Crystal & Symmetry & Case & Theory & Remark & Result \\
\hline
monoclinic HfO2 & P21/c & Nb on Hf's site next to a vacancy of O, on the O site with 4 Hf neighbours at a mean 2.20 Å, net spin 1 μB at charge -2 and 2 μB at charge -3, in a metastable form at charge -3 & HSE06 hybrid DFT & one charge would lose its carrier to a band; from an extrapolated curve; such values missed their lab check & Franck–Condon relaxation energy in charge state -3 after a vertical transition from charge state -2 0.70 eV; Huang–Rhys factor S for relaxation in charge state -3 from the geometry of charge state -2 19 \\
beta-Si$_3$N$_4$ & - & $\mathrm{Fe_{Si}}$ center, total magnetization (μB): 4 for q = 0, 5 for q = -1 & HSE06 hybrid DFT & the spin is unsure; may be a broken-symmetry spin state; from an extrapolated curve; such values missed their lab check & Franck–Condon relaxation energy in charge state 0 after a vertical transition from charge state -1 0.62 eV; Huang–Rhys factor S for relaxation in charge state 0 from the geometry of charge state -1 8.2 \\